DFT results

r2SCAN+rVV10 predicts that C5H11F3N2 in P-1 has an energy separation ΔE to the next valence band of 0.34 eV.
r2SCAN+rVV10 predicts that C20H16Cl2N4O8Pt in P-1 has an energy separation ΔE to the next valence band of 0.19 eV.
r2SCAN+rVV10 gives C3H5N5O6 in P-1 an energy separation ΔE to the next valence band of 0.03 eV.
r2SCAN+rVV10 predicts that Cs4HClF2 in P2/m has an energy separation ΔE to the next valence band of 2.38 eV.
r2SCAN+rVV10 predicts that C8H3BrS3 in P21/c has an energy separation ΔE to the next valence band of 0.00 eV.
r2SCAN+rVV10 gives NaTl3Cl6 in P21/c an energy separation ΔE to the next valence band of 0.00 eV.
r2SCAN gives Li2ClF in P4/nmm an energy separation ΔE to the next valence band of 0.00 eV.
r2SCAN gives CaB2S4 in Pbcn an energy separation ΔE to the next valence band of 0.00 eV.
r2SCAN predicts that Na2ClF in P4/nmm has an energy separation ΔE to the next valence band of 0.00 eV.
r2SCAN predicts that Ag3CuO2 in R-3m has an energy separation ΔE to the next valence band of 0.00 eV.
r2SCAN+rVV10 gives C9H9CrNO7 in Cc an energy separation ΔE to the next valence band of 0.00 eV.
r2SCAN+rVV10 gives C13H22O in P21 an energy separation ΔE to the next valence band of 0.00 eV.
r2SCAN gives β-AlH3 an energy separation ΔE to the next valence band of 0.00 eV.
r2SCAN gives LaCdPO in R-3m an energy separation ΔE to the next valence band of 0.00 eV.
r2SCAN+rVV10 gives C10H10Br2CdN2S2 in Fdd2 an energy separation ΔE to the next valence band of 0.00 eV.
r2SCAN predicts that RbIrS2 in R-3m has an energy separation ΔE to the next valence band of 0.65 eV.
r2SCAN gives CsTl2AsO4 in Imm2 an energy separation ΔE to the next valence band of 0.28 eV.
r2SCAN gives BaSc2Ge3O10 in P21/m an energy separation ΔE to the next valence band of 0.00 eV.
r2SCAN+rVV10 gives SrCuInTe3 in P21/m an energy separation ΔE to the next valence band of 0.43 eV.
r2SCAN+rVV10 predicts that SrPb2O2Te in P21/m has an energy separation ΔE to the next valence band of 0.00 eV.
r2SCAN predicts that RbKTiO3 in P21/m has an energy separation ΔE to the next valence band of 0.00 eV.
r2SCAN gives Ca3Y3AgS8 in R-3m an energy separation ΔE to the next valence band of 0.54 eV.
r2SCAN+rVV10 gives Rb2(SH)Br in P21/m an energy separation ΔE to the next valence band of 0.02 eV.
r2SCAN gives Sr6YAl(BO3)6 in R-3 an energy separation ΔE to the next valence band of 0.00 eV.